Simulation summary

According to r²SCAN+D3(BJ), BiSb3SeTe5 (Pm) has a V/N of 32.4 Å³/atom.